Simulation summary

SiH4* → SiH3* + H* step on Si-terminated t-WSi2(112) at a CH3 precoverage of 4.8 nm⁻², 1.24 nm² of surface per periodic cell by harmonic transition-state theory on r2SCAN+rVV10//rev-vdW-DF2 (remark: the same calculation in rev-vdW-DF2 missed its lab check on clean surfaces' barriers; the saddle is mainly another motion than the bond's breaking) => log10 of the rate constant of the forward reaction in s⁻¹ at 200 °C 2.9, log10 of the rate constant of the forward reaction in s⁻¹ at 300 °C 4.2, log10 of the rate constant of the forward reaction in s⁻¹ at 400 °C 5.1, log10 of the reverse rate constant in s⁻¹ at 300 °C, per site at unit coverages 2.7, common logarithm of the reaction probability per surface collision from the gas phase at 300 °C, layer blocking not included -8.4
reaction Si3H8* → SiH3SiH2* + SiH3* on Si-terminated CoSi2(111) precovered with 1.3 iPr-amd per nm², 1.49 nm² cell, iPr-amd: N,N'-diisopropylacetamidinate by harmonic transition-state theory on optB88-vdW//rev-vdW-DF2 (remark: the same calculation in rev-vdW-DF2 missed its lab check on clean surfaces' barriers; a lower path, on which other bonds change too, may exist; only an estimate, as no saddle converged) => log10 of the rate constant of the forward reaction in s⁻¹ at 200 °C 2.9, log10 of the rate constant of the forward reaction in s⁻¹ at 300 °C 4.4, log10 of the rate constant of the forward reaction in s⁻¹ at 400 °C 5.4, log10 of the reverse rate constant in s⁻¹ at 300 °C, per site at unit coverages -2.4, common logarithm of the reaction probability per surface collision from the gas phase at 300 °C, layer blocking not included -7.6